{"formula": "SrZrV2O8", "sg": "P-3m1", "xc": "PET-MAD-S 1.6 (machine-learned potential)", "single-crystal elastic constant C44 [GPa]": 25.17, "Poisson's ratio ν_H in the Hill approximation": 0.332, "longitudinal sound speed in the polycrystalline material [km s⁻¹]": 5.597, "polycrystalline shear wave velocity [km s⁻¹]": 2.808, "θ_D from elastic constants [K]": 374.4}
{"formula": "HfTaCu", "sg": "P4/mmm", "xc": "PET-OMat-S (machine-learned potential)", "single-crystal elastic constant C44 [GPa]": 80.59, "Poisson's ratio ν_H in the Hill approximation": 0.342, "longitudinal sound speed in the polycrystalline material [km s⁻¹]": 3.981, "polycrystalline shear wave velocity [km s⁻¹]": 1.953, "θ_D from elastic constants [K]": 251.4}